Computed values

gas-phase dissociation TaCl3(OtBu) → TaCl2(OtBu) + Cl
functional: B2GP-PLYP-D3(BJ)//ωB97X-D3(BJ)
remark: not checked against measurements
bond dissociation energy (BDE) at 0 K: 4.34 eV